Computed values

Crystal; Symmetry; System; Theory; Remark; Result
trigonal Rb2PtC2(10-10)/tetragonal CuInS2(103) interface; -; -; r2SCAN+rVV10; -; "work of separation 0.556 J m⁻²; closest atomic contact across the interface 2.51 Å; interface dipole potential -3.38 eV"
hexagonal Re(10-11)/orthorhombic MgNb2O6(100) interface; -; -; r2SCAN+rVV10; this method failed a lab check: work of separation; work of separation 1.96 J m⁻²
P63mc AlN(0001)B on P-3m1 SrMg2N2(0001), fit 2; -; -; r2SCAN+rVV10; -; "work of separation 3.56 J m⁻²; closest atomic contact across the interface 1.89 Å; interface dipole potential 5.25 eV"
trigonal Ge2As2Te5(0001) covered by rhombohedral CdCN2(01-12); -; -; r2SCAN+rVV10 with HSE06 band edges; -; "valence band offset Ev(CdCN2) − Ev(Ge2As2Te5) -0.715 eV; conduction band offset Ec(CdCN2) − Ec(Ge2As2Te5) 2.43 eV"
orthorhombic RuB2(100)/cubic TiC(100) interface; -; -; r2SCAN+rVV10; -; "work of separation 3.32 J m⁻²; closest atomic contact across the interface 1.61 Å; CPD 0.576 eV"
I4/mmm MoSi2(110) on R-3m Ba2NF(0001); -; -; r2SCAN+rVV10 with HSE06 band edges; this method failed a lab check: a barrier's change between two metals on one substrate; "electron Schottky barrier 1.24 eV; hole Schottky barrier 0.602 eV"
Hf2Ti3BN4; C2/m; (010) surface; DFT-r2SCAN; -; WF 3.0 eV
tetragonal TaO2(110)/tetragonal ZnP2(001) interface; -; -; r2SCAN+rVV10; -; "closest atomic contact across the interface 1.66 Å; interface dipole potential -0.800 eV"
cubic Au(100) contact to cubic MgSe2(100); -; -; r2SCAN+rVV10 with HSE06 band edges; this method failed a lab check: a barrier's change between two metals on one substrate; "electron Schottky barrier 1.38 eV; hole Schottky barrier 1.29 eV"
junction between In0.3125Ga0.6875As0.875Sb0.125 and GaAs, (001) orientation, at the in-plane lattice constant of GaAs; -; -; HSE06 + spin-orbit coupling; -; "conduction band offset Ec(GaAs) − Ec(In0.3125Ga0.6875As0.875Sb0.125) 0.273 eV; valence band offset Ev(In0.3125Ga0.6875As0.875Sb0.125) − Ev(GaAs) 0.348 eV; computed band gap Eg of In0.3125Ga0.6875As0.875Sb0.125 0.684 eV; computed band gap Eg of GaAs 1.30 eV"
cubic NiAl(110) contact to cubic In2O3(110); -; -; r2SCAN+rVV10 with HSE06 band edges; this method failed a lab check: a barrier's change between two metals on one substrate; "electron Schottky barrier -0.468 eV; hole Schottky barrier 3.07 eV"
Im-3m Na(100) on R-3m CuCrO2(1-102); -; -; r2SCAN+rVV10; -; "closest atomic contact across the interface 2.30 Å; interface dipole potential -1.25 eV"
P63/mmc Mg(0001) on R-3m NaErS2(10-14); -; -; r2SCAN+rVV10; -; "closest atomic contact across the interface 2.61 Å; interface dipole potential 0.672 eV"
P63/mmc CrSb(10-11) on P42/mmc PtS(100); -; -; r2SCAN+rVV10; this method failed a lab check: work of separation; work of separation 2.41 J m⁻²
hexagonal TiSe(10-10) contact to cubic CaF2(111); -; -; r2SCAN+rVV10 with HSE06 band edges; this method failed a lab check: a barrier's change between two metals on one substrate; "electron Schottky barrier 2.52 eV; hole Schottky barrier 6.97 eV"
cubic YB12(100)/cubic Co(100) interface; -; -; r2SCAN+rVV10; -; "work of separation 3.71 J m⁻²; closest atomic contact across the interface 1.95 Å; CPD 0.539 eV"